Calculated properties

Crystal & System & Functional & Remark & Lowest-energy removal cost among the sites examined, any ligands taken off the surface [eV] \\
\hline
Ge(110), with one H on each top Ge atom, after adsorbing 0.7 HF per nm² & removal of one surface atom as GeHF(g), 1.36 nm² cell & r²SCAN+rVV10 & not checked against measurements; a rebuilt layer, which a real surface needn't reach; an upper bound & 3.60 \\
initially bare Si(100), with buckled dimers (p(2×2)), after adsorbing 3.4 I per nm² & removal of one surface atom as SiI2(g), 1.18 nm² cell & HSE06//r²SCAN+rVV10 & not checked against measurements; an upper bound & 5.33 \\
initially clean Ru(10$\bar{1}$0) after adsorption of 17.4 Br atoms per nm² & removal of one surface atom as RuBr3(g), 0.92 nm² cell & rev-vdW-DF2//r²SCAN+rVV10 & not checked against measurements; a lower structure may exist; a rebuilt layer, which a real surface needn't reach; an upper bound; its electronic state is in doubt & 2.43 \\
initially bare Pd(111), after adsorbing 3.8 Br per nm² & removal of one surface atom as Pd(g), 0.79 nm² cell & RPBE//r²SCAN+rVV10 & not checked against measurements; an upper bound; its electronic state is in doubt; r2SCAN+rVV10's magnetism here may be an artefact & 3.63 \\